DFT results

| compound | symmetry | system | method | DOS within ~0.2 eV of E$_F$ [states/eV per atom] | total energy per atom referenced to zero strain [meV/atom] | mean biaxial stress (tension positive) [GPa] |
|---|---|---|---|---|---|---|
| ZrTi3N4 | R-3m | +3% biaxial strain in the (0001) plane | DFT (PBE) | 0.434 | 26.22 | 13.33 |